Simulation summary

| formula | space group | case | method | result |
|---|---|---|---|---|
| La2ScPt4Ga3 | P-4m2 | neutral platinum vacancy (site 3 of 3), supercell size: 30 atoms | PBEsol | density of electronic states g(E) within roughly 0.4 eV on either side of the Fermi level 0.707 states/eV per atom |
| Hf2S3 (010) surface | C2/m | 10.6 Å thick | PBEsol | E_vac − E_F 4.05 eV |